With LDA, we obtain for CuAg in Pmmn a lowest optical phonon at the zone centre (negative if imaginary) of 76.99 cm⁻¹. Calculations on Sc₆AlGaN₂ in Fm3̄m with r2SCAN yield a lowest optical phonon at the zone centre (negative if imaginary) of 106.8 cm⁻¹. Calculations on Ba₂AuO₄ in I4/mmm with SevenNet-l3i5 (machine-learned potential) yield a shear modulus (Hill average) of 39.58 GPa, a Young's modulus (Hill average) of 104.0 GPa, an elastic constant C11 of 159.5 GPa, an elastic constant C12 of 56.43 GPa, an elastic constant C13 of 60.16 GPa and an elastic constant C33 of 164.3 GPa. Calculations on MgCdO2 in I-42d with PET-OMAD-S (machine-learned potential) yield a bulk modulus of 110 GPa. Calculations on MgSbSe₂Br in C2/m with PBEsol (remark: without LO-TO splitting) yield a highest zone-center phonon frequency of 288 cm-1. Calculations on AuAlSe₂ in R3̄m with HSE06 yield a calculated smallest direct gap of 2.638 eV. With PET-OMat-S (machine-learned potential), we obtain for MoCoRh5Ga in Pmmm (remark: without LO-TO splitting) a highest zone-center phonon frequency of 237 cm-1. Calculations on GaBr₂I in P1̄ with HSE06+D3 yield a calculated smallest direct gap of 4.116 eV.